Calculated properties

formula & system & functional & remark & result \\
\hline
Si(100)-(2×1), with one H on each dimer atom & C atom (in C3H7Cl2Si; bonded to 3 H and C) of the adsorbed product of the step Si-H* + Si(nPr)Cl3 → Si-Si(nPr)Cl2* + HCl, coverage 0.85 per nm² & r²SCAN+rVV10 & the product may have lower forms & d(C–H) 1.09 Å; length of the C–C bond 1.52 Å; height z (z = 0 at the top heavy atom of the adsorbate-free surface) 3.6 Å \\
reaction Ni(acac)2(g) + 2 SiH4(g) → NiSi2(s) + 2 CH3C(O)CHCCH2(g) + 3 H2(g) + 2 H2O(g) & acac: acetylacetonate & ωB97M-V with measured sublimation enthalpies and rev-vdW-DF2's formation energy of the solid & this method missed its lab check & heat of reaction at 298 K (ΔH) 1.56 eV \\
bare Mo(110) & reaction Mo(NtBu)2(NMe2)2 → Mo(NtBu)2(NMe2)* + NMe2* (Mo(NtBu)2(NMe2)2 = bis(tert-butylimido)bis(dimethylamido)molybdenum) at a full inhibitor layer of butylphosphonic acid (bound by BuPO3H2 → PC4H10O3* + ½ H2; 5.9 per nm²), 1.54 nm² cell & rev-vdW-DF2//r²SCAN+rVV10 & not checked against measurements; a structure isn't fully relaxed; a surface atom is drawn up, over an unknown barrier; an inhibitor lifts off the surface, over an unknown barrier; from a constrained structure, not a true saddle; includes a rearrangement of the surface; its electronic state is in doubt; the inhibitors move aside, over an unknown barrier & energy of the transition state with respect to the separated reactants 4.17 eV; activation barrier from the adsorbed state 4.69 eV; change in transition-state energy due to the inhibitor (inhibited − uninhibited, most favorable site on each) 8.19 eV \\
the gas-phase reaction BBr3 + NH3 → BBr2(NH2) + HBr & - & transition-state theory on ωB97M(2)//PBE0-D3(BJ) & not checked against measurements; the barrier from the reactants' complex may be much higher & decadic logarithm of the rate per molecule (s⁻¹) at T = 200 °C with 100 Pa of the co-reactant 1.9; decadic logarithm of the rate per molecule (s⁻¹) at T = 300 °C with 100 Pa of the co-reactant 2.0; decadic logarithm of the rate per molecule (s⁻¹) at T = 400 °C with 100 Pa of the co-reactant 2.1 \\
bare NiSi(010), in the setting Pnma, whose b is the shortest axis & surface Si atom (bonded to 4 Ni and Si, and to S of the adsorbate; level with the adsorbate-free surface's top heavy atom; one of 2 alike) beside adsorbed atomic S, coverage 0.89 per nm² & r²SCAN ΔSCF on r²SCAN+rVV10 geometries & its lab check passed, but had no case like this; the thin slab distorts; the surface is metastable, as it has a lower form; a bond of the surface opens & Si 2p3/2 binding energy (referenced to the Fermi level, calibrated to one measured line) 99.55 eV; Si 2p3/2 binding energy shift relative to the substrate peak -0.01 eV; initial-state term of ΔEB(Si 2p3/2) relative to the substrate line -0.01 eV; final-state term of ΔEB(Si 2p3/2) relative to the substrate peak 0.00 eV \\
*SiF4 → *SiF3 + *F on Mo3Si(110) (Si-terminated) & - & harmonic transition-state theory on RPBE//rev-vdW-DF2 & - & base-10 logarithm of the per-site reverse rate constant in s⁻¹ at 300 °C and unit coverages 0.5; log10 of the reaction probability per gas-surface collision at 300 °C -13.4 \\
bare (110) face of tungsten & reaction PhSH → S* + C6H5* + H* (in which further bonds part too; PhSH = benzenethiol), cell footprint 1.13 nm² & r²SCAN+rVV10 & - & Bader charge on the reacting S atom in the transition state -0.37 e; Bader charge on the reacting C atom in the transition state -0.29 e \\
gaseous N,N'-di-tert-butylacetamidine (HtBu-amd) & C atom (bonded to 3 H and C; C-C 1.53 Å; the 3rd highest in binding energy of 3 such; one of 2 alike), isolated gas-phase molecule & PBEsol ΔSCF on r²SCAN+rVV10 geometries & - & C 1s ionization potential (IP, relative to vacuum, aligned to one experimental line) 289.85 eV; C 1s XPS peak shift in binding energy, referenced to C with 4 bonded H neighbours in CH4 vapour -0.99 eV \\